Simulation summary

When K₄HgP₂ (R3̄m, no. 166) is calculated with r²SCAN (remark: doubtful), the reciprocal of the direction-averaged inverse hole effective mass is 2.424 m_e. When FeC₄O₄ (Ibam, no. 72) (uniaxial strain ε = -2% along [100]) is calculated with r²SCAN+rVV10, the reciprocal of the direction-averaged inverse hole effective mass is 2.759 m_e, the ΔE vs. the undeformed cell is 0.751 meV/atom and the uniaxial stress σ (positive in tension) is -0.584 GPa. We ran BLYP on Sn₂MgO₃ (Pmn2₁, no. 31) (biaxially strained by -1% in the (001) plane) and found that its reciprocal of the direction-averaged inverse hole effective mass is 0.555 m_e. When ordered Mg₀.₄Cd₀.₆S₀.₆Se₀.₄ (Imm2, no. 44) (uniaxial strain ε = +1% along [001]) is calculated with GGA-PBEsol, the reciprocal of the direction-averaged inverse hole effective mass is 0.428 m_e, the ΔE vs. the undeformed cell is 0.171 meV/atom and the uniaxial stress σ (positive in tension) is 0.246 GPa. We ran AM05 on LuSc3C3 (Cc) (remark: doubtful: the gap is so narrow that the bands may be inverted) and found that its reciprocal of the direction-averaged inverse hole effective mass is 0.123 m_e. When Ga₂Al₄Sb₃As₃ (Cm, no. 8) is calculated with r²SCAN, the reciprocal of the direction-averaged inverse hole effective mass is 0.185 m_e. When LiCr₂IO₆ (R3, no. 146) is calculated with r²SCAN (remark: doubtful), the reciprocal of the direction-averaged inverse hole effective mass is 3.225 m_e. We ran optB88-vdW on CsRb3P2Br10 (Pmm2) (at 1.5 GPa) and found that its reciprocal of the direction-averaged inverse hole effective mass is 1.565 m_e.